First-principles data

Within r2SCAN+rVV10, a free-standing (111) film of 6 cation layers cut from monoclinic (P21/c) ZrO2 (bare, doped with 1 Si for Zr per 49 Å² cell, dopants in the second cation layer) (remark: not checked against measurements) is found to have a solution energy (taking up α-cristobalite and giving off monoclinic ZrO2) of 1.501 eV per Si and a change on doping in the vacuum-level step (face near the dopants minus far face) of -0.02 eV.